First-principles data

Eu2(AsO4)(CO3) (space group P-1)
functional: DFT (r2SCAN)
mean atoms-in-molecules (AIM) basin volume for Eu: 16.2 Å^3
mean atoms-in-molecules (AIM) basin volume for C: 2.9 Å^3
mean atoms-in-molecules (AIM) basin volume for As: 7.7 Å^3
mean atoms-in-molecules (AIM) basin volume for O: 14.1 Å^3